According to DFT (PBEsol), Ta3Mo2 [R-3m] (remark: without LO-TO splitting) has an ω_max(Γ) of 236 1/cm. According to PET-OMAD-S (machine-learned potential), IrGa2 [Fm-3m] has a ΔHf of -0.32 eV atom⁻¹. At the BEEF-vdW level, Y4AuZn2Al [R-3m] shows a near-Fermi-level density of states (DOS, window half-width ≈ 0.2 eV) of 0.771 states/eV per atom. According to vdW-DF3-opt1, CsMg4PAs2 [P4/mmm] has an electron effective mass of 0.34 m0. At the r2SCAN meta-GGA level, Ga5NAs4 [I-4m2] shows a ρ of 5.493 g/cc, a mean distance to the closest neighbouring atom of 2.330 Å, a cell parameter a of 3.859 Å, a unit-cell parameter c of 26.88 Å and an average of the 4 shortest interatomic distances from the N site of 2.134 Å. According to PET-MAD-S 1.6 (machine-learned potential), PdAg5 [Cmmm] ((100) plane strained biaxially by +2.4%) (remark: without LO-TO splitting) has an ω_max(Γ) of 161 1/cm. According to GFN1-xTB (tight binding), In3Al3NP5 [P3m1] has a C44 of 22.78 GPa, a ν_VRH of 0.322, a Vickers hardness predicted by an empirical model of 4.246 GPa, a longitudinal sound velocity vl (polycrystalline) of 5.393 km/s, a polycrystalline transverse sound velocity of 2.763 km/s and a Debye characteristic temperature from elastic data of 327.2 K. At the r²SCAN+SOC level, MoS3 [Imma] shows a cell volume per atom of 19.3 Å³/atom. According to r2SCAN meta-GGA, Mg3Zr [P4/mmm] has a cell parameter a of 3.194 Å, a unit-cell parameter c of 8.698 Å, a ρ of 3.072 g/cc and a mean distance to the closest neighbouring atom of 3.127 Å. According to r2SCAN meta-GGA, Hf5Cd [P4/mmm] ([100] axis strained by +2%, remaining dimensions unchanged) has a calculated band gap Eg of 0.00 eV. According to TM, CrSe2 [Pa-3] (using the CrS2 cell parameters) has a total magnetic moment per atom of 0.68 μB/atom. At the HSE06 hybrid DFT level, ZnLaYAl [F-43m] shows a K0 of 56 GPa.